Computed values

| compound | symmetry | system | functional | remark | electron effective mass m* [m_e] | measured |
|---|---|---|---|---|---|---|
| Cs2Se5 | P212121 | - | PBEsol+D3(BJ) | doubtful: the k-points may have missed a band edge, or a crossing of bands | 1.15 | - |
| HfZrO4 | P21/m | -1.5% biaxial strain in the (010) plane, other dimensions held | WC | doubtful: the differences between the cells may be largely numerical noise or rounding | 0.82 | - |
| tetragonal Cs₂SiCl₂F₄ | I4/mmm | +1% (110) biaxial strain | DFT-r2SCAN | - | 0.51 | - |
| rhombohedral TiSi₃O₈ | R3m | shear strain of +3.38% between the [0001] and [11̄00] directions | DFT (LDA) | doubtful: the differences between the cells may be largely numerical noise or rounding | 4.38 | - |
| tetragonal LiZnPTe₄ | I4̄ | - | mBJ | - | 0.80 | - |
| monoclinic Ga₂AlN₃ | Cm | +1.5% (001) biaxial strain | AM05 | - | 0.21 | - |
| 8H-silicon carbide | P6₃mc | (0001) biaxial strain, ε∥ = +1.6%, ε⊥ = 0 | PBE+D3 | - | 0.38 | unstrained SiC (phase not stated): electron mass 0.6 m_e |
| corundum-type In2O3 | R-3c | +3% uniaxial strain along [0001], other dimensions held | DFT-PBEsol | - | 0.14 | unstrained In2O3 (cubic, Ia-3): electron mass 0.3 m_e |
| LaTaO4 | P4/mmm | on the lattice of LuTaO4 | DFT-PBEsol | - | 0.69 | - |
| monoclinic InGaAlP₃ | Cm | - | DFT-PBE | - | 0.12 | - |
| CdPb3O4 | P4mm | - | PBE+D3(BJ) | - | 0.50 | - |
| YScO3 | P2/m | +1% biaxial strain in the (001) plane | DFT (LDA) | - | 1.86 | - |
| cinnabar-type mercury selenide | - | - | SCAN | - | 0.84 | HgSe (zinc blende, F-43m): electron mass 0.03 m_e |
| tetragonal CdZnTe₂ | P4̄m2 | +1.2% (110) biaxial strain | DFT-PBEsol | - | 0.07 | - |
| monoclinic ScGa₂AlO₆ | Cm | +1.5% (100) biaxial strain | DFT-PBE | - | 0.34 | - |
| rhombohedral BaBeTe₂ | R3̄m | - | revPBE | - | 0.33 | - |